Simulation summary

| Crystal | Space group | Method | Lattice parameter a [Å] | c lattice constant [Å] | Volumetric mass density [g cm⁻³] | Mean nearest-neighbour distance [Å] |
|---|---|---|---|---|---|---|
| SrTa$_{2}$O$_{6}$ (strontium metatantalate) | #123 | HSE | 3.927 | 7.955 | 7.385 | 2.043 |